DFT results

- LaCu3As2 (space group #164), cell parameters taken from LaCu3P2: HSE06 calculated band gap E_g 0.00 eV
- Na4UO5 (space group #87), +2.25% uniaxial deformation along [001]: r²SCAN0 calculated band gap E_g 5.06 eV